Simulation summary

- monoclinic ordered Hf₀.₅Zr₀.₅O₂ (Pc), V_O–Hᵢ complex, polar orthorhombic phase, Hf and Zr in alternate (001) planes, charge -1, at a 4-fold site of O, C1 symmetry: PBEsol at r²SCAN's lattice bond length r(H–Hf) in the defect centre 1.997 Å
- sapphire (alumina), Hf_Al–Hᵢ complex, charge 0, C3 symmetry: HSE06 at r²SCAN's lattice bond length r(H–Hf) in the defect centre 1.723 Å
- ferroelectric orthorhombic hafnium oxide, V_O–Hᵢ complex, charge +1, at a 3-fold site of O, C1 symmetry: PBEsol at r²SCAN's lattice (remark: the H fills the vacancy) d_min(H–Hf) at the defect 2.113 Å